{"formula": "InTeI", "sg": "#14", "xc": "GLLB-SC", "hole mass (harmonic mean over directions) [m_e]": 0.567}
{"formula": "La2ZnO4", "sg": "#139", "xc": "r2SCAN meta-GGA", "hole mass (harmonic mean over directions) [m_e]": 0.698}
{"formula": "SiO2", "sg": "Ima2", "case": "+1% biaxial strain in the (001) plane", "xc": "revPBE+D3", "remark": "doubtful: it relaxed to a cell whose proportions differ from the given one's by over 8%", "hole mass (harmonic mean over directions) [m_e]": 3.247, "energy relative to the unstrained cell [meV/atom]": 1.635, "mean in-plane stress, positive in tension [GPa]": 1.515}
{"formula": "Hf3GeO8", "sg": "#65", "case": "at 6 GPa", "xc": "DFT (PBEsol)", "remark": "doubtful", "hole mass (harmonic mean over directions) [m_e]": 0.852}
{"formula": "smithsonite (ZnCO3)", "sg": "#167", "xc": "PW91", "hole mass (harmonic mean over directions) [m_e]": 1.744}
{"formula": "Ag2HBr", "sg": "P4/nmm", "xc": "PBE+D3", "hole mass (harmonic mean over directions) [m_e]": 0.339}
{"formula": "Na3PaF8", "sg": "I4/mmm", "xc": "r2SCAN meta-GGA", "remark": "doubtful", "hole mass (harmonic mean over directions) [m_e]": 2.920}
{"formula": "AuSbO2", "sg": "#156", "xc": "DFT (PBE)", "hole mass (harmonic mean over directions) [m_e]": 2.258}
{"formula": "MgZnAl4O8", "sg": "F-43m", "xc": "r2SCAN meta-GGA", "remark": "doubtful", "hole mass (harmonic mean over directions) [m_e]": 1.132}
{"formula": "InScYN3", "sg": "#156", "xc": "r2SCAN meta-GGA", "remark": "doubtful", "hole mass (harmonic mean over directions) [m_e]": 0.432}
{"formula": "TiZrPbSrO6", "sg": "#25", "xc": "DFT (PBEsol)", "hole mass (harmonic mean over directions) [m_e]": 0.550}
{"formula": "GaInSc2B2N6", "sg": "#5", "xc": "DFT-LDA", "hole mass (harmonic mean over directions) [m_e]": 1.837}
{"formula": "PbHfLaNaO6", "sg": "#216", "xc": "LAK", "remark": "doubtful", "hole mass (harmonic mean over directions) [m_e]": 1.498}
{"formula": "GeSi2O6", "sg": "#21", "case": "biaxially strained by +2.4% in the (100) plane", "xc": "r2SCAN meta-GGA", "remark": "doubtful", "hole mass (harmonic mean over directions) [m_e]": 2.659}
{"formula": "aphthitalite (NaK3S2O8)", "case": "+2.4% biaxial (10-10) strain at constant perpendicular cell length", "xc": "optB88-vdW", "remark": "doubtful", "hole mass (harmonic mean over directions) [m_e]": 4.610}
{"formula": "Y2O2Se", "sg": "#164", "case": "-2% [0001] uniaxial strain", "xc": "LAK", "hole mass (harmonic mean over directions) [m_e]": 0.789, "energy relative to the unstrained cell [meV/atom]": 4.054, "uniaxial stress, positive in tension [GPa]": -3.347}